{"formula": "Al(NMe2)3 adsorbed on bare monoclinic HfO2(-111)", "case": "associative (non-dissociative) adsorption at 0.76 nm⁻²", "xc": "r2SCAN+rVV10", "shortest N(adsorbate)-Hf(surface) bond length [angstrom]": 2.32, "shortest Al(adsorbate)-O(surface) bond length [angstrom]": 1.77, "maximum change in Al–N bond length upon adsorption [angstrom]": 0.175, "maximum change in C–N bond length upon adsorption [angstrom]": 0.036}
{"formula": "cubic C1 Ti1", "sg": "Fm-3m", "case": "randomly placed Cl atoms on C sites, 12% of C sites, equivalent to 5.8 per 100 total lattice sites, no thermal vibrations, isotropic average", "xc": "LDA + Kubo-Greenwood on PBEsol geometries", "remark": "not checked against measurements", "ρ_res [μΩ-cm]": 105, "residual resistivity per unit defect concentration [μΩ cm per % of sites]": 18}
{"formula": "bare MgO(100)", "case": "reaction Mg* + AlCl3(g) → [1 Al in Mg's place, with 1 Cl adsorbed]* + MgCl2(g) at a top Mg atom (originally bonded to 5 O), 1.41 nm² cell", "xc": "r2SCAN+rVV10", "remark": "not checked against measurements", "ΔE_rxn of the conversion [eV]": -0.61}
{"formula": "the aqueous cleavage of the Ga-P bond of Ga(OH)2(H2O)-PH2 (a cluster model of GaP) by water", "case": "6 further explicit waters, in pure water, hydrolysis", "xc": "PBE0-D3(BJ)/SMD//B3LYP-D4", "remark": "this method missed its lab check; the metal has fewer neighbors than in many solids, so may react far more easily than its film; the metal may hold too few waters; ωB97M-V's barriers on metals are below measured ones", "overall free-energy barrier ΔG‡ (25 °C, largest climb from the reactants or any earlier minimum) [kJ mol⁻¹]": 55.0, "log10 of the Eyring rate constant per bond (s⁻¹) in pure water at 25 °C": 3.2}
{"formula": "gaseous GaHBr2", "case": "name: dibromohydridogallium", "xc": "r2SCAN-D4//ωB97X-D3(BJ)", "remark": "not checked against measurements", "ionization energy (adiabatic) [eV]": 9.98, "VEA [eV]": 0.40, "adiabatic electron affinity [eV]": 1.52, "vertical electron detachment energy of the anion [eV]": 2.61}
{"formula": "clean (100)-oriented TiN surface", "case": "HfCl4 adsorbed on a full inhibitor layer of butylphosphonic acid (bound by BuPO3H2 → PC4H10O3* + ½ H2; 5.6 per nm²), less one molecule per cell,, 1.78 nm² surface unit cell, gas-phase pressure of 10 Pa", "xc": "transition-state theory on rev-vdW-DF2//r2SCAN+rVV10", "remark": "not checked against measurements; with estimated vibrations", "log10(equilibrium coverage) of the molecularly adsorbed species at 250 °C, as a fraction of sites and with reactions neglected": -9.8}
{"formula": "bare rutile-phase TiO2(110) slab", "case": "reaction Ti* + 4 CH3OH(g) → Ti vacancy holding 4 H + Ti(OCH3)4(g) at a top Ti atom (originally bonded to 5 O), surface unit cell of 1.15 nm²", "xc": "RPBE//r2SCAN+rVV10", "remark": "r2SCAN+rVV10 missed its lab check on which materials etch; sensitive to the slab's thickness", "overall reaction energy per atom removed [eV]": -0.52}
{"formula": "aqueous cleavage of the Si-H bond of Si(SiH3)3-H (a cluster model of silicon) by water (helped by F⁻)", "case": "extra explicit waters: 3, etchant: 1 M, mechanism: associative, path: alternative to the lowest found", "xc": "ωB97M-V/SMD//B3LYP-D4", "remark": "this method missed its lab check", "overall free-energy barrier ΔG‡ (25 °C, largest climb from the reactants or any earlier minimum) [kJ mol⁻¹]": 153.1}